With r2SCAN+U, we obtain for CsLiNi6O12Sb2 (space group C2/m, #12) a shear modulus of elasticity of 28 GPa and a Young's modulus of 75 GPa.

With DFT (r2SCAN), we obtain for B14Si3Ta11TiW (space group Pmmn, #59) a shear modulus of elasticity of 221 GPa and a Young's modulus of 527 GPa.

Calculations on Ni2MoO6 (space group P42/mnm) with r2SCAN+U yield a shear modulus of elasticity of 87 GPa and a Young's modulus of 227 GPa.

Calculations on Hf2O6Ti (space group P21/c, #14) with DFT (r2SCAN) yield a shear modulus of elasticity of 72 GPa and a Young's modulus of 188 GPa.

With DFT (r2SCAN), we obtain for LiCoP (space group Pnma) a shear modulus of elasticity of 70 GPa and a Young's modulus of 177 GPa.

With r2SCAN+rVV10, we obtain for C8RbTe (space group C2/m, #12) a shear modulus of elasticity of 48 GPa and a Young's modulus of 117 GPa.

With DFT (r2SCAN), we obtain for In6IrRh (space group Cmmm, #65) a shear modulus of elasticity of 51 GPa and a Young's modulus of 129 GPa.

Calculations on copper thiophosphate (Cu3PS4) (space group P-43m, #215) with DFT (r2SCAN) yield a shear modulus of elasticity of 35 GPa and a Young's modulus of 93 GPa.